First-principles data

LuScV2O8 in I-4 by r2SCAN (remark: doubtful) -> mh* (harmonic average over directions) 1.965 m₀
(110)-oriented MoPtPdNi surface in P4mm, 7.7-Å-thick slab by PBEsol -> E_vac − EF 5.0 eV